DFT results

According to transition-state theory on rev-vdW-DF2//r2SCAN+rVV10, tricarbonyl(trimethylenemethane)ruthenium adsorbed on a full inhibitor layer of methanesulfonic acid (bound by MeSO3H → CH3SO3* + ½ H2; 5.6 per nm²), less one molecule per cell, on bare TiN(100) surface (1.78 nm² cell) (remark: not checked against measurements; its electronic state is in doubt; with estimated vibrations) has an Arrhenius activation energy for molecular desorption (250 °C) of 0.55 eV, a log10 of the molecular desorption rate constant in s⁻¹ at 150 °C of 11.0, a log10 of the molecular desorption rate constant in s⁻¹ at 250 °C of 12.2 and a log10 of the molecular desorption rate constant in s⁻¹ at 350 °C of 13.1.
At the transition-state theory on optB88-vdW//r2SCAN+rVV10 level, TiBr4 adsorbed on a full inhibitor layer of butanethiol (bound by BuSH → C4H9S* + ½ H2; 5.7 per nm²) on bare Ru(0001) surface (1.57 nm² cell) (remark: not checked against measurements; with estimated vibrations) shows an Arrhenius activation energy for molecular desorption (400 °C) of 0.70 eV, a log10 of the molecular desorption rate constant in s⁻¹ at 250 °C of 10.0, a log10 of the molecular desorption rate constant in s⁻¹ at 400 °C of 11.5 and a log10 of the molecular desorption rate constant in s⁻¹ at 550 °C of 12.5.
According to transition-state theory on r2SCAN+rVV10, tricarbonyl(cycloheptatriene)molybdenum adsorbed on a full inhibitor layer of acetic acid (bound by AcOH → C2H3O* + O* + ½ H2; 3.9 per nm²), less one molecule per cell, on bare Mo(110) surface (1.54 nm² cell) (remark: not checked against measurements; with estimated vibrations) has an Arrhenius activation energy for molecular desorption (250 °C) of 2.00 eV, a log10(A$_{des}$ / s⁻¹) for molecular desorption at 250 °C of 21.3, a log10 of the molecular desorption rate constant in s⁻¹ at 150 °C of -2.5, a log10 of the molecular desorption rate constant in s⁻¹ at 250 °C of 2.0 and a log10 of the molecular desorption rate constant in s⁻¹ at 350 °C of 5.1.
According to transition-state theory on rev-vdW-DF2//r2SCAN+rVV10, bis(ethylcyclopentadienyl)ruthenium adsorbed on Ge(100)-(2×1), with one H on each dimer atom (1.28 nm² cell) (remark: not checked against measurements) has an Arrhenius activation energy for molecular desorption (250 °C) of 0.51 eV, a log10 of the molecular desorption rate constant in s⁻¹ at 150 °C of 11.2 and a log10 of the molecular desorption rate constant in s⁻¹ at 250 °C of 12.4.
At the transition-state theory on rev-vdW-DF2//r2SCAN+rVV10 level, HfCl4 adsorbed on a full inhibitor layer of pyridine (bound by pyridine → pyridine*; 1.9 per nm²), less one molecule per cell, on disordered RuO$_2$ layer on Ru(0001), with 3.8 OH per nm² (a model of ruthenium's native oxide) (1.57 nm² cell) (remark: not checked against measurements; a better pose may have been missed; its electronic state is in doubt; one patch of a glass that a learned potential made; with estimated vibrations) shows an Arrhenius activation energy for molecular desorption (250 °C) of 2.22 eV, a log10 of the molecular desorption rate constant in s⁻¹ at 150 °C of -7.8, a log10 of the molecular desorption rate constant in s⁻¹ at 250 °C of -2.7 and a log10 of the molecular desorption rate constant in s⁻¹ at 350 °C of 0.7.
At the transition-state theory on ωB97M-V//r2SCAN+rVV10 level, tetrakis(ethylmethylamido)hafnium adsorbed on a full inhibitor layer of ethanol (bound by EtOH + OH* → C2H5O* + H2O; 5.9 per nm²) on amorphous HfO$_2$ surface with an OH density of 6.7 nm⁻² (1.19 nm² cell) (remark: not checked against measurements; crowded by its periodic images; one patch of a glass that a learned potential made; with estimated vibrations) shows an Arrhenius activation energy for molecular desorption (250 °C) of 0.97 eV, a log10 of the molecular desorption rate constant in s⁻¹ at 150 °C of 8.9, a log10 of the molecular desorption rate constant in s⁻¹ at 250 °C of 11.1 and a log10 of the molecular desorption rate constant in s⁻¹ at 350 °C of 12.6.
According to transition-state theory on ωB97M-V//r2SCAN+rVV10, tricarbonyl(2,3-dimethylbutadiene)ruthenium adsorbed on amorphous Si3N4 with 4.3 F and 4.3 NH per nm² (1.16 nm² cell) (remark: not checked against measurements; one patch of a glass that a learned potential made; the slab has a lower form) has an Arrhenius activation energy for molecular desorption (250 °C) of 0.77 eV, a log10 of the molecular desorption rate constant in s⁻¹ at 150 °C of 8.8, a log10 of the molecular desorption rate constant in s⁻¹ at 250 °C of 10.5, a log10 of the molecular desorption rate constant in s⁻¹ at 350 °C of 11.7 and a log10 of the molecular desorption rate constant in s⁻¹ at 450 °C of 12.5.
According to transition-state theory on rev-vdW-DF2//r2SCAN+rVV10, tetrakis(dimethylamido)hafnium adsorbed on a full inhibitor layer of aniline (bound by aniline → aniline*; 1.3 per nm²), less one molecule per cell, on bare Ir(111) surface (1.59 nm² cell) (remark: not checked against measurements; with estimated vibrations) has an Arrhenius activation energy for molecular desorption (250 °C) of 2.48 eV, a log10 of the molecular desorption rate constant in s⁻¹ at 150 °C of -5.0, a log10 of the molecular desorption rate constant in s⁻¹ at 250 °C of 0.7 and a log10 of the molecular desorption rate constant in s⁻¹ at 350 °C of 4.5.